Computed values

r2SCAN+SOC gives Bi₃Ba₄SbO₁₂ (C2/m) (remark: The undoped crystal's own electrons and holes change the coefficient by 10 μV/K or more up to 10¹⁸ per cm³ at 900 K, and the second set's often at heavier doping and lower temperature too. Those values hang on the gap, and on giving electrons and holes the same relaxation time. r2SCAN usually makes a gap too narrow. HSE06 gives these bands a gap of 1.33 eV) a relaxation-time-normalized electrical conductivity of the undoped crystal along its most conductive axis at 600 K of 0.0020 ×10¹⁸ per Ω m s, a relaxation-time-normalized electrical conductivity of the undoped crystal along its most conductive axis at 900 K of 0.063 ×10¹⁸ per Ω m s, an undoped σ/τ along the second-best conducting axis at 600 K of 0.0018 ×10¹⁸ per Ω m s, an undoped σ/τ along the second-best conducting axis at 900 K of 0.058 ×10¹⁸ per Ω m s, a smallest principal value of intrinsic σ/τ at 600 K of 0.0014 ×10¹⁸ per Ω m s and a smallest principal value of intrinsic σ/τ at 900 K of 0.047 ×10¹⁸ per Ω m s.
r2SCAN+SOC gives ZnCa₂N₂ (I4/mmm) (remark: The undoped crystal's own electrons and holes change the coefficient by 10 μV/K or more up to 10¹⁹ per cm³ at 900 K, and the second set's often at heavier doping and lower temperature too. Those values hang on the gap, and on giving electrons and holes the same relaxation time. r2SCAN usually makes a gap too narrow. HSE06 gives these bands a gap of 1.63 eV) an undoped conductivity σ divided by scattering time τ at 600 K of 0.0010 ×10¹⁸ per Ω m s and an undoped conductivity σ divided by scattering time τ at 900 K of 0.043 ×10¹⁸ per Ω m s.